formula, case, functional, remark, result
Si, "indium–vacancy pair (VSi–InSi), charge -2, spin 1/2, about C2h symmetry, nucleus: Si with 3 Si at 2.34 to 2.39 Å and 1 In at 2.83 Å, with the most spin, mean of 4 alike", r²SCAN on HSE06 geometries, -, net spin on the atom (in its Voronoi cell) 0.149 electrons
4H-SiC, "silicon–carbon divacancy (VSi–VC), 4H polytype, charge -3, spin 1/2, on the hexagonal site of C and the quasi-cubic site of Si, about Cs symmetry, nucleus: Si with 3 C at 1.87 to 1.90 Å, with the most spin", HSE06, -, net spin on the atom (in its Voronoi cell) 0.396 electrons; net s spin on the atom (in its PAW sphere) 0.048 electrons; net p spin on the atom (in its PAW sphere) 0.150 electrons; net d spin on the atom (in its PAW sphere) 0.001 electrons
baddeleyite-type HfO2, "vacancy on the hafnium sublattice (VHf), charge +1, spin 1/2, about C1 symmetry, nucleus: Hf with 7 O at 2.04 to 2.22 Å, 2.22 Å from the atom with the most spin", r²SCAN on HSE06 geometries, "a lower, rearranged state exists; the state is in doubt", net spin on the atom (in its Voronoi cell) -0.006 electrons